Calculated properties

Task: estimate the DFT (PBEsol) result for In2Si2S3O3 in P1.
Answer: mean atomic volume 17.1 Å3/atom

Q: What does DFT (r2SCAN) give for Ca₂PtO₄ in Imma?
A: The cell parameter a is 6.401 Å, the b lattice parameter is 6.583 Å, the c is 9.353 Å, the density is 5.717 g/cc and the mean NN distance is 2.093 Å.

Q: What does hybrid DFT (HSE06) give for Ga₂AlInAs₃Sb in Cm (-1% (100) biaxial strain)?
A: The calculated Eg^dir is 1.107 eV.

Task: estimate the DFT (PBEsol) result for AlGa₂NAs₂ in Imm2.
Answer: arithmetic mean of the Voigt and Reuss shear moduli 48.47 GPa, VRH-averaged elastic modulus E 123.9 GPa, Poisson's ratio (Voigt–Reuss–Hill average) 0.278, hardness (Vickers, empirical estimate) 7.319 GPa, longitudinal acoustic velocity (polycrystalline average) 5.567 km/s and polycrystalline shear wave velocity 3.087 km/s